First-principles data

| Compound | Case | Theory | H–H bond-forming distance [Å] | Mayer bond-order index for the developing H-H bond |
|---|---|---|---|---|
| transition state of the gas-phase protolysis WH2Cp2 + HBr → WHCp2Br + H2 | singlet PES | ωB97X-D3(BJ) | 0.78 | 0.79 |
| transition state of the gas-phase protolysis WHCp2F + HF → WCp2F2 + H2 | singlet PES | ωB97X-D3(BJ) | 1.53 | 0.00 |